Compound; Space group; Case; Theory; Ionization energy [eV]
BaAgP; P63/mmc; (10-12) surface; r2SCAN meta-GGA; 3.0
SnRhCuS4; P4_122; (101) facet; r2SCAN meta-GGA; 5.3
Zr2CrO6; P-1; (100) facet; r2SCAN+U+rVV10; 6.8
Ag2CdGeS4; Pmn21; (010) surface; r2SCAN meta-GGA; 5.7
garnet-type Ga2Ca3Ge3O12; -; (110) facet; r2SCAN meta-GGA; 6.4
MnOCl; P2_1/m; (001) facet; r2SCAN+rVV10; 7.2
ZnBeSi2As4; I-4; (100) facet; r2SCAN+rVV10; 5.3
SnGeO4; Cmmm; (010) surface; r2SCAN+rVV10; 7.6
TiCu2Te3; C2/m; (20-1) facet; r2SCAN+rVV10; 4.8
ZnSrAsF; P4/nmm; (102) facet; r2SCAN meta-GGA; 3.6
AgKP2O6; P2_1/c; (110) facet; r2SCAN meta-GGA; 5.5
InGaS3; Cmc21; (010) surface; r2SCAN+rVV10; 7.1
Ni2La2O5; C2/c; (101) facet; r2SCAN meta-GGA; 3.9
Sn2Li2Se3; P2_1/c; (100) facet; r2SCAN+rVV10; 4.7
CaZrN2; R-3m; (10-14) surface; r2SCAN+rVV10; 3.5
orthorhombic perovskite MnCaO3; -; (121) facet; r2SCAN meta-GGA; 6.4